DFT results

According to MACE-MPA-0 (machine-learned potential), CuSe<sub>2</sub>Y (C2/m) has a V/N of 24 Å³ per atom.